Calculated properties

Task: estimate the rVV10 result for IF5 (Cmc2_1, orthorhombic).
Answer: computed band gap 4.98 eV